Simulation summary

Compound, Symmetry, Case, Functional, Result
Ti2Rh2GaAl intermetallic, No. 187, -, optPBE-vdW, formation energy from the elements -0.75 eV atom⁻¹
BaLa2FeO6, R-3, -, PBEsol, cell volume per atom 14.6 A^3/atom
PtNi7Si8, Cm, -, LDA, electronic DOS in a window of about ±0.4 eV centered on the Fermi energy 0.292 states/eV per atom
Bi4Pb4Se5Te5, No. 6, -, rev-vdW-DF2, formation energy from the elements -0.37 eV atom⁻¹
C2H7N3O2, P-1, at 1 GPa, HSEsol, theoretical minimum direct band gap 5.087 eV
Ga2In3BN6, No. 156, -, HSE06, theoretical minimum direct band gap 0.862 eV
DyCuOSe, P4/nmm, -1.5% biaxial strain in the (100) plane, PBEsol, cell volume per atom 15.6 A^3/atom
Hf4C3O, No. 166, -, HSE06, cell volume per atom 12.4 A^3/atom